Q: What does r2SCAN with HSE06's shift give for Hf₂₇.₉Al₆.₉Y₅.₇O₂₉.₈N₂₉.₈ glass (remark: a learned potential made the glass)?
A: The calculated Tauc band gap is 3.40 eV and the refractive index n at λ = 633 nm is 2.367.